First-principles data

- Bi2 In3 Sr2 in C2/m, #12: r²SCAN+rVV10 (remark: metallic, and in good metals electrons carry most of the heat) bulk over shear modulus 4.35, longitudinal sound speed 2.61 km/s, transverse sound speed 1.09 km/s, mean sound speed 1.24 km/s, Debye temperature 116 K, minimum lattice thermal conductivity 0.27 W/(m K)
- Br1 Co1 O2 Sb1 in P2$_1$/m, #11: r²SCAN+U+rVV10 distance to the next valence band of its spin 0.77 eV
- Ni1 Sc3 Te2 Zr3 in P$\bar{6}$2m, #189: r2SCAN meta-GGA log moment slope with log volume 6.53, hydrostatic bulk modulus 101 GPa
- Ba2 Ga1 Zn3 in Cm, #8: r2SCAN meta-GGA electrons per atom (filled shells, Ba 5p) 6.0, band centre from the Fermi level (filled shells, Ba 5p) -14.06 eV, electrons per atom (filled shells, Zn 3d) 10, band centre from the Fermi level (filled shells, Zn 3d) -7.29 eV, electrons per atom (filled shells, Ga 4s) 1.7, band centre from the Fermi level (filled shells, Ga 4s) -5.89 eV
- Mg1 N1 Zr3 in C2/m, #12: r2SCAN meta-GGA permittivity at 633 nm (ε1) 0.46, permittivity at 633 nm (ε2) 21
- Cu4 Hf1 Mn1 in F$\bar{4}$3m, #216: r2SCAN meta-GGA formation energy -0.1 eV per atom
- Al1 Cu1 Ge2 Sr1 in I$\bar{4}$m2, #119: r2SCAN meta-GGA formation energy -0.4 eV per atom
- Ca6 Ga2 Mg1 in Immm, #71: r2SCAN meta-GGA magnetisation 0.040 T, spin polarisation at Fermi level 74 %
- Pd5 Ti3 in P4/mmm, #123: r2SCAN meta-GGA mean Bader charge (Ti) 1.53 e, mean Bader charge (Pd) -0.92 e
- Bi2 Cs4 Zn1 in C222$_1$, #20: r²SCAN shifted to the HSE06 gap + spin-orbit coupling refractive index at 589 nm (along a) 3.02, refractive index at 589 nm (along b) 2.89, refractive index at 589 nm (along c) 3.37
- In2 La1 Zn9 in R$\bar{3}$m, #166: r2SCAN meta-GGA mean Bader basin volume (La) 22.3 Å³, mean Bader basin volume (Zn) 16.1 Å³, mean Bader basin volume (In) 22.6 Å³
- B1 O12 S3 Y1 in C2/c, #15: r²SCAN + spin-orbit coupling valence spin splitting 0.00 meV, valence spin splitting coefficient α 0.00 eV Å, conduction spin splitting 0.00 meV, conduction spin splitting coefficient α 0.00 eV Å